Computed values

R-type (parallel) bilayer GaS sliding from the AbbA BccB state to the AbbA CaaC state, strain: +2% biaxial, stacking order: bottom → top, anions: uppercase; DFT (LDA) (remark: not checked against measurements); energy of a shear domain wall (Frenkel-Kontorova model) 0.741 eV/nm; energy of a tensile domain wall (Frenkel-Kontorova model) 1.174 eV/nm; width of a tensile domain wall (Frenkel-Kontorova model) 6.33 nm
a parallel bilayer of MoGe2N4 sliding from AbBcBbA BcCaCcB to AbBcBbA CaAbAaC stacking, sites lettered from the bottom, anions in capitals; rev-vdW-DF2 (remark: not checked against measurements); energy of a shear domain wall (Frenkel-Kontorova model) 1.501 eV/nm; energy of a tensile domain wall (Frenkel-Kontorova model) 2.564 eV/nm; width of a tensile domain wall (Frenkel-Kontorova model) 10.78 nm